Relaxed structures from a DFT study of Ca on Y's site next to Ca on Y's site in Y2O3 (Ia-3)

They can include metastable forms and reference structures, such as a clean host or a free molecule. Learned potentials proposed many of the starting structures, and made any amorphous part.

A periodic cell (Ca2O96Y62, charge -2), relaxed in r2SCAN:
160
Lattice="0 -10.6089 -10.6089 10.6089 0 10.6089 -10.6089 -10.6089 0" pbc="T T T"
O -1.618 -11.886 -9.448
O -4.148 -14.297 -9.33
O -6.576 -17.062 -8.997
Y -7.942 -18.589 -7.959
Y -4.959 -15.919 -7.956
Y -2.654 -13.262 -7.956
Y -0.35 -10.609 -7.956
O -6.575 -14.756 -6.906
O -4.032 -11.768 -6.914
O 1.256 -9.453 -6.915
O -4.145 -17.514 -6.575
O -1.164 -12.219 -6.577
O -6.523 -19.54 -6.53
O -9.008 -17.19 -6.458
O -3.695 -14.635 -6.461
O -1.613 -9.339 -6.46
Y -5.307 -13.263 -5.648
Y 0.003 -7.955 -5.649
Y -2.652 -16.262 -5.307
Y -7.963 -15.576 -5.307
Y -2.654 -10.954 -5.303
Y 2.667 -10.264 -5.327
Y -5.313 -18.578 -4.965
Y 0.002 -13.258 -4.956
O -1.611 -14.636 -4.152
O -3.697 -9.336 -4.152
O -3.697 -19.944 -4.135
O -6.916 -17.186 -4.135
O 1.592 -11.878 -4.128
O -1.16 -17.522 -4.033
O -6.463 -14.304 -4.034
O -4.148 -12.215 -4.037
O 1.156 -8.996 -4.023
O -1.155 -6.917 -4.024
O -4.028 -17.07 -3.695
O -9.33 -14.763 -3.693
O 1.269 -14.75 -3.693
O -1.28 -11.76 -3.696
O 4.031 -9.457 -3.675
Y -2.656 -18.566 -2.656
Y -5.649 -15.912 -2.653
Y -0.353 -15.909 -2.651
Y 2.653 -13.257 -2.658
Y 5.656 -10.613 -2.653
Y -2.655 -7.958 -2.652
Y 2.654 -7.961 -2.652
Y -0.345 -5.304 -2.655
Y -7.957 -13.26 -2.649
Y -2.658 -13.26 -2.646
Y -4.963 -10.611 -2.649
Y 0.347 -10.61 -2.648
O -1.279 -20.06 -1.609
O 1.272 -17.07 -1.615
O -4.028 -14.753 -1.639
O -6.586 -11.762 -1.632
O 4.033 -11.771 -1.601
O -1.272 -9.438 -1.616
O 1.277 -6.462 -1.607
O -1.16 -14.295 -1.294
O -9.454 -12.224 -1.275
O 1.165 -12.218 -1.269
O -4.156 -8.993 -1.298
O 6.466 -9 -1.267
O 4.15 -6.917 -1.271
O -1.157 -3.703 -1.268
O -1.609 -17.189 -1.167
O -6.919 -14.648 -1.172
O 3.694 -14.639 -1.158
O -3.703 -11.88 -1.166
O 1.612 -9.336 -1.152
O -1.612 -6.576 -1.158
O 6.915 -11.887 -1.142
Y 0 -18.562 -0.348
Y -5.309 -13.268 -0.329
Y 5.303 -13.264 -0.346
Y -0.002 -7.956 -0.346
Y 2.655 -16.265 0.005
Y -2.658 -15.559 0.018
Y -7.939 -10.955 0.02
Y 2.649 -10.963 0.005
Y -2.648 -10.268 0.013
Y 7.956 -10.263 0.001
Y 2.656 -5.646 0.005
Y -2.655 -4.959 0.003
Y 0.004 -2.651 0.347
Y -0.019 -13.267 0.357
Y -5.306 -7.979 0.354
Y 5.307 -7.955 0.352
O -1.544 -11.845 1.108
O -6.955 -9.292 1.105
O 1.639 -14.64 1.168
O -4.191 -14.371 1.232
O -6.525 -12.279 1.224
O 3.697 -9.34 1.161
O -3.699 -6.557 1.163
O 6.923 -6.603 1.157
O 1.594 -4.036 1.152
O 1.153 -17.518 1.266
O 4.153 -12.221 1.279
O -1.147 -8.972 1.273
O 9.451 -9.004 1.272
O 1.165 -6.912 1.273
O -1.234 -14.807 1.547
O 1.297 -11.77 1.621
O 6.578 -9.461 1.612
O -3.995 -9.405 1.562
O 4.03 -6.473 1.607
O -1.28 -4.143 1.613
O 1.252 -1.154 1.606
Y 0.338 -15.912 2.64
Y -0.353 -10.626 2.647
Y -2.663 -7.969 2.641
Ca -2.662 -13.251 2.661
Y 2.648 -13.267 2.656
Ca -5.623 -10.617 2.662
Y 4.956 -10.61 2.654
Y 2.651 -7.954 2.651
Y 7.957 -7.955 2.655
Y 0.348 -5.299 2.653
Y 5.658 -5.283 2.658
Y 2.67 -2.626 2.655
O 1.278 -9.443 3.692
O -1.272 -6.451 3.697
O 9.333 -6.47 3.698
O 4.01 -4.156 3.682
O -4.028 -11.761 3.798
O 1.166 -14.31 4.034
O 4.143 -9.003 4.03
O 6.467 -6.948 4.03
O 1.14 -3.702 4.035
O -1.088 -12.158 4.069
O -1.613 -9.314 4.143
O 1.612 -6.577 4.142
O 3.699 -11.882 4.151
O 6.853 -4.085 4.191
O 3.631 -1.312 4.19
Y -0.006 -7.957 4.948
Y 5.322 -2.624 4.938
Y -2.655 -10.968 5.28
Y 2.643 -10.262 5.302
Y 7.942 -5.643 5.295
Y 2.657 -4.945 5.296
Y -0.008 -13.25 5.643
Y 5.303 -7.957 5.649
O 1.614 -11.881 6.465
O 3.69 -6.579 6.456
O 9.002 -4.036 6.468
O 1.154 -8.999 6.573
O 4.136 -3.699 6.584
O 6.458 -1.623 6.62
O -1.27 -11.786 6.946
O 4.025 -9.449 6.907
O 6.573 -6.467 6.915
Y 4.954 -5.301 7.95
Y 0.345 -10.613 7.96
Y 2.65 -7.958 7.959
Y 7.957 -2.653 7.955
O 6.575 -4.152 9.007
O 4.142 -6.91 9.326
O 1.594 -9.334 9.435
